{"compound": "Rh5Cu", "space_group": "P4/mmm", "system": "(101) surface plane, d_slab = 7.8 Å", "method": "r2SCAN", "vacuum work function [eV]": 4.6}
{"compound": "BaZn2InSn", "space_group": "P4/nmm", "system": "(100) surface, 4.6 Å film", "method": "vdW-DF-C09", "vacuum work function [eV]": 3.0}
{"compound": "Ru5Rh", "space_group": "Cm", "system": "(010) surface plane, d_slab = 8.1 Å", "method": "PBEsol", "vacuum work function [eV]": 4.5}
{"compound": "La3Co3Bi", "space_group": "P6_3/m", "system": "(0001) surface plane, d_slab = 8.5 Å", "method": "r2SCAN", "vacuum work function [eV]": 2.7}
{"compound": "B11 TiAg", "space_group": "P4/nmm", "system": "(101) surface plane, d_slab = 5.4 Å", "method": "rMS-RPBEl", "vacuum work function [eV]": 3.7}
{"compound": "Sc2RuCo", "space_group": "P4/mmm", "system": "(110) surface plane, d_slab = 11.1 Å", "method": "r2SCAN-L", "vacuum work function [eV]": 3.9}
{"compound": "SrYGa4", "space_group": "I-4m2", "system": "(100) surface plane, d_slab = 8.4 Å", "method": "HSE06", "vacuum work function [eV]": 3.7}
{"compound": "Co3PtNi2", "space_group": "I4_1/amd", "system": "(001) surface plane, d_slab = 15.8 Å", "method": "SOGGA", "vacuum work function [eV]": 4.7}
{"compound": "Ti3Ir2CuGaAl2", "space_group": "Amm2", "system": "(010) surface plane, d_slab = 6.2 Å", "method": "vdW-DF-C09", "vacuum work function [eV]": 4.2}
{"compound": "MnS2", "system": "neutral S monovacancy (V_S) in a sheet, 36-atom simulation cell", "method": "LDA", "vacuum work function [eV]": 6.0}
{"compound": "ZrCu2Sn", "space_group": "P63/mmc", "system": "(10-10) surface, 11.1 Å film", "method": "HSE06", "vacuum work function [eV]": 3.4}
{"compound": "Sc2Ir3Ga", "space_group": "P-3m1", "system": "(10-10) surface, 7.6 Å film", "method": "r2SCAN", "vacuum work function [eV]": 4.0}
{"compound": "DyMoB4", "space_group": "Pbam", "system": "(010) surface plane, d_slab = 11.6 Å", "method": "PBEsol+U+SOC", "vacuum work function [eV]": 4.3}
{"compound": "NbF4", "space_group": "I4/mmm", "system": "sheet, 1 layer", "method": "r2SCAN+D3(BJ)", "vacuum work function [eV]": 5.3}
{"compound": "HfTaSe2Te2", "space_group": "P2/m", "system": "freestanding sheet, 2L", "method": "rMGGAC", "remark": "doubtful", "vacuum work function [eV]": 4.7}
{"compound": "Sc2AgGa2", "space_group": "C2/m", "system": "(010) surface, 8.5 Å film", "method": "PBEsol", "vacuum work function [eV]": 4.0}
{"compound": "Ti4CuZn", "space_group": "P4/mmm", "system": "(110) surface plane, d_slab = 4.1 Å", "method": "optPBE-vdW", "vacuum work function [eV]": 4.2}
{"compound": "SrRhZn", "space_group": "Pnma", "system": "(110) surface plane, d_slab = 7.7 Å", "method": "HSE06", "vacuum work function [eV]": 2.8}
{"compound": "ordered Sr0.5Ca0.5AuZn", "space_group": "P-3m1", "system": "(11-20) surface plane, d_slab = 4.5 Å", "method": "r2SCAN", "vacuum work function [eV]": 3.1}
{"compound": "Ca5Zn4Ge", "system": "thin film exposing the (110) face, around 10 Å in thickness, indices relative to the ordered structure's axes", "method": "mBEEF", "vacuum work function [eV]": 3.2}
{"compound": "ZrAuIn", "space_group": "P63/mmc", "system": "(11-20) surface, 7.2 Å film", "method": "r2SCAN+SOC", "vacuum work function [eV]": 4.3}
{"compound": "FeCoNi4", "space_group": "Pmm2", "system": "(110) surface plane, d_slab = 8.0 Å", "method": "r2SCAN+rVV10", "vacuum work function [eV]": 5.0}
{"compound": "Co2GaGe2", "space_group": "P-3m1", "system": "(0001) surface plane, d_slab = 14.1 Å", "method": "PBEsol", "vacuum work function [eV]": 4.7}
{"compound": "SrAu2Cu", "space_group": "R-3m", "system": "(10-10) surface plane, d_slab = 3.8 Å", "method": "r2SCAN+SOC", "vacuum work function [eV]": 4.5}